formula  case  functional  remark  Co–O distance between the reacting atoms in the transition state [angstrom]  Co–C distance between the reacting atoms in the transition state [angstrom]
methylated amorphous SiO2 (a model of SiOCH), with 2.8 Si-CH3 and 1.4 OH per nm²  reaction CoCp(CO)2 → Co(C5H5)(CO)* + CO (CoCp(CO)2 = dicarbonyl(cyclopentadienyl)cobalt) at a full inhibitor layer of acetic acid (bound by AcOH + OH* → C2H3O2* + H2O; 0.7 per nm²), 1.45 nm² cell  r2SCAN+rVV10  one patch of a glass that a learned potential made; the slab may have a lower form  2.10  2.70